First-principles data

crystal, symmetry, theory, field gradient Vzz (Na) [×10²¹ V/m²], field gradient's asymmetry (Na), quadrupole coupling size (Na) [MHz], highest NQR line (Na) [MHz], field gradient Vzz (Y) [×10²¹ V/m²], field gradient's asymmetry (Y)
NaYCu2Sb2, P-3m1, r2SCAN meta-GGA, -0.09, 0.00, 0.236, 0.118, 0.38, 0.00